Formula	Space group	Functional	Remark	Density of states within about 0.2 eV of the Fermi level [states/eV per atom]
tetragonal MgGa6Al	P4/mmm	HSEsol	doubtful: the k-mesh, or the interpolation on it, may be too coarse	0.316